Computed values

Compound	Space group	System	Theory	Remark	Result
Na2TiTeO6	R-3	(11-20) surface, 8.1 Å film	r2SCAN	-	E_vac − E_CBM 4.71 eV
Co3GeY2	R-3m	Zr atom occupying an Y lattice site, 1 in 8	MS0	doubtful: it includes the strain energy of another functional's geometry	energy of substitution -0.37 eV